First-principles data

Compound	Symmetry	System	Theory	Mean dopant–neighbour distance over the 2 closest atoms [angstrom]
orthorhombic tridymite (SiO2)	C2221, #20	As_O defect (site 2 of 3), 12.5% As doping	DFT-PBEsol	2.339